Calculated properties

[r2SCAN+U] Ni₂Mn₃O₈ (nickel manganese oxide) [R3̄m, No. 166], temperature: 300 (remark: without scattering by spins): lattice thermal conductivity along the most conductive direction at room temperature (BTE, r2SCAN+U) = 23.57 W/(m K), average κ_L at room temperature without isotope scattering (r2SCAN+U, phonon BTE) = 19.00 W/(m K), lattice thermal conductivity along the a axis at room temperature from the Boltzmann transport equation with r2SCAN+U = 23.57 W/(m K), r2SCAN+U phonon thermal conductivity in the b direction at room temperature from the Boltzmann transport equation = 23.57 W/(m K), c-axis lattice thermal conductivity at room temperature from the Boltzmann transport equation with r2SCAN+U = 9.06 W/(m K)
[r2SCAN] TaMn₂B₄ (tantalum manganese boride) [Immm, No. 71]: density = 8.99 g/cm^3, decomposition energy (negative if stable) = -13 meV atom⁻¹, cohesion energy = 6.20 eV atom⁻¹, D(E_F) = 0.24 per eV per atom
[r2SCAN] ScIrSi2 [Pnma]: ΔH_f = -0.94 eV atom⁻¹
[Boltzmann transport with scattering in proportion to the density of states (r2SCAN's bands fitted to HSE06's, with spin-orbit coupling)] BeMgSi₂P₄ [I4̄, No. 82], temperature: 900, bands: hse06, doping: 19: Seebeck coefficient at 900 K and an electron concentration of 10¹⁹ cm⁻³ (scattering rate proportional to the DOS) = -270 μV/K, Seebeck coefficient at 900 K and a hole concentration of 10¹⁹ cm⁻³ (scattering rate proportional to the DOS) = 478 μV/K